(101)-oriented alpha-cristobalite SiO$_2$ with 4.9 Q3 Si-OH surface sites per nm², band of the antisymmetric Si-O stretch of O bonded to two Si (one mode per cell) at the reacting site after the step O-H* + Si(nPr)Cl3 → O-SiCl3* + C3H8, in-plane cell area of 1.6 nm² by r2SCAN+rVV10 (remark: not checked against measurements; the product may have lower forms) → IR band intensity per simulation cell (electric field along the surface normal) 340 km/mol
hydroxylated m-HfO$_2$($\bar{1}$11) with 2.3 terminal and 2.3 bridging OH groups per nm², band of the Hf-O stretch of OH bonded to two Hf (mixed with the skeletal bend at Hf bonded to three Cl and three O; one mode per cell) at the reacting site before the step O-HfCl3* + H2O → O-HfCl2(OH)* + HCl (earlier: HfCl4 binds at O-H and loses Cl as HCl), in-plane cell area of 1.3 nm² by DFT-PBEsol (remark: not checked against measurements; less sure, as it couples to atoms that were held) → IR band intensity per simulation cell (electric field along the surface normal) 1.9 km/mol
Si(100)-(2×1) with coadsorbed NH$_2$ and H (one pair per dimer, all NH$_2$ along one edge of the dimer row), band of the antisymmetric Si-N stretch of NH bonded to two Si (one mode per cell) at the reacting site after the step N-H* + SiMe3(NMe2) → N-SiMe3* + HNMe2, in-plane cell area of 1.2 nm² by rev-vdW-DF2 (remark: not checked against measurements; the product may have lower forms) → IR band intensity per simulation cell (electric field along the surface normal) 110 km/mol
(0001)-oriented α-Al$_2$O$_3$ with a hydroxylated surface (15.3 bridging OH sites/nm²), band of the O-H stretch of OH bonded to two Al (the higher in wavenumber of 2 such; 3 modes per cell) at the reacting site before the step O-H* + MoCl5 → O-MoCl4* + HCl, in-plane cell area of 1.4 nm² by DFT-PBEsol (remark: not checked against measurements) → IR band intensity per simulation cell (electric field along the surface normal) 35 km/mol